Simulation summary

InGaZnO$_4$ (amorphous, quench rate = 3 K/ps), O atom (bonded to 1 In, 2 Ga and 1 Zn; 3.95 Å from the defect) at an O vacancy (charge 0; the missing O was bonded to 2 Ga and 2 Zn; nearest metals Ga at 1.5 Å, Zn at 1.8 Å, Zn at 1.9 Å, Ga at 2.4 Å and Zn at 3.5 Å) | DFT-r2SCAN (remark: not checked against measurements; a learned potential made the glass; with the core hole its sign may differ) | O 1s XPS binding energy shift (initial-state approximation) referenced to the mean of all O sites in the defect-free film: 0.09 eV | O 1s BE shift (initial state only, same atom, defective minus pristine): -0.03 eV